First-principles data

Formula & Space group & Functional & Result \\
\hline
KTl & Cmce & r²SCAN shifted to the HSE06 gap with spin–orbit coupling & refractive index at 589 nm (along a) 2.11; refractive index at 589 nm (along b) 2.24; refractive index at 589 nm (along c) 2.65 \\
HfLi₂Cs₂Se₄ & C222, #21 & r²SCAN+rVV10 shifted to the HSE06 gap & refractive index at 589 nm (along a) 2.15; refractive index at 589 nm (along b) 2.14; refractive index at 589 nm (along c) 2.15 \\
ScRb₂Si₄O₁₀F & P2₁/m, #11 & r²SCAN shifted to the HSE06 gap & refractive index at 589 nm (along b) 1.56; refractive index at 589 nm (at 53° from a) 1.58; refractive index at 589 nm (at 32° from c) 1.59 \\
Ag₂TeO₃ & C2/m, #12 & r²SCAN+rVV10 shifted to the HSE06 gap & refractive index at 589 nm (along b) 2.13; refractive index at 589 nm (at 14° from c) 2.14; refractive index at 589 nm (at 17° from a) 2.17 \\